DFT results

Co3FeO4 (I222) was studied in r2SCAN+U, where its formation energy equals -1.26 eV/atom.

Within r2SCAN+rVV10, Cs3FeSe3 (P-1) is found to have a formation energy of -1.16 eV/atom.

Ni2F5 (P-1) was studied in r2SCAN+U, where its formation energy equals -1.98 eV/atom.

LaPt3S4 (Pm-3n) was studied in r2SCAN, where its formation energy equals -1.08 eV/atom.